We ran DFT-r2SCAN on CsAg3Te3 [C2/m] and found that its mass density is 6.15 g/cm^3, its energy relative to competing phases is 20 meV atom⁻¹ and its cohesive energy per atom is 2.70 eV/atom.
We ran DFT-r2SCAN on Tl2MgCl4 [Cmce] and found that its mass density is 4.87 g/cm^3, its energy relative to competing phases is 8 meV atom⁻¹ and its cohesive energy per atom is 3.19 eV/atom.